| Crystal | Case | Theory | Remark | Atoms-in-molecules (AIM) charge of the reacting O atom at the transition state [e] | Atoms-in-molecules (AIM) charge of the reacting Si atom at the transition state [e] | Atoms-in-molecules (AIM) charge of the reacting Ti atom at the transition state [e] | Atoms-in-molecules (AIM) charge of the reacting I atom at the transition state [e] |
|---|---|---|---|---|---|---|---|
| amorphous SiO2 with 4.1 OH/nm² | reaction O-[C3H9Si]* + TiI4 → O-TiI3* + [C3H9Si]I at a full inhibitor layer of (dimethylamino)trimethylsilane (bound by SiMe3(NMe2) + H* → SiC3H9* + C2H7N; 2.8 per nm²), less one molecule per cell,, cell footprint 1.45 nm² | r²SCAN+rVV10 | one patch of a glass that a learned potential made; the slab has a lower form | -1.49 | 2.83 | 1.84 | -0.50 |